Calculated properties

We ran PET-OMat-S (machine-learned potential) on the (100) face of CrAl in P4/nmm (thickness t = 11.9 Å) and found that its specific surface energy is 2.4 J m⁻².
We ran PBEsol on the (010) surface of SrAg2InGa in Imm2 (4.5 Å film) and found that its N(E) within ~0.2 eV of EF is 0.594 states/eV per atom.